Simulation summary

compound, space group, theory, crystal density [g/cc], energy relative to competing phases [meV per atom], E_coh per atom [eV per atom], DOS at the Fermi level [per eV per atom]
monoclinic ThSb3N, No. 11, r²SCAN+rVV10, 7.83, 39, 4.76, 0.13
Ni3Al5S, R-3m, DFT-r2SCAN, 4.19, 121, 4.51, 0.35
L10 martensite GaFeNi2, -, DFT-r2SCAN, 8.66, 24, 4.43, 1.06
monoclinic InPt2Pa, No. 11, DFT-r2SCAN, 14.78, 17, 5.96, 0.95